Simulation summary

With PET-OMat-S (machine-learned potential), we obtain for a Si atom occupying a C lattice site (SiC) (site 2 of 2) in Ti₇HfC₂N₂ (space group No. 25) (1 in 8) a substitution energy E_sub of 2.52 eV.
With r²SCAN+D3(BJ), we obtain for a W atom occupying an In lattice site (WIn) in β-InSe (1 in 16) a substitution energy E_sub of 3.99 eV.
With DFT (PBEsol), we obtain for a Ni atom occupying a Pt lattice site (NiPt) (9-fold site) in AlPtHf (space group No. 190) (1 in 12) a substitution energy E_sub of 1.12 eV.
Calculations on a Lu atom occupying an In lattice site (LuIn) (site 1 of 3) in In₂Pt₃ (space group No. 194) (1 in 16) with r²SCAN+SOC yield a substitution energy E_sub of -1.73 eV.
With DFT (r2SCAN), we obtain for an In atom occupying an Al lattice site (InAl) in AlTa₅Si₂ (space group No. 69) (1 in 4) a substitution energy E_sub of 1.33 eV.
Calculations on a Sn atom occupying a Ga lattice site (SnGa) (site 1 of 2) in Al₃Ga₄P₇ (space group No. 44) (1 in 8) with PBEsol+D3(BJ) (remark: doubtful: it includes the strain energy of another functional's geometry) yield a substitution energy E_sub of 1.48 eV.
With PET-OMat-S (machine-learned potential), we obtain for a B atom occupying an Al lattice site (BAl) (site 3 of 3) in Al₃Ga₅N₆P₂ (space group No. 8) (1 in 6) a substitution energy E_sub of 2.38 eV.
Calculations on Fe substituting for Al in MoSi2-type Au2Al (space group I4/mmm) (1 in 9) with hybrid DFT (HSE06) yield a substitution energy E_sub of 0.77 eV.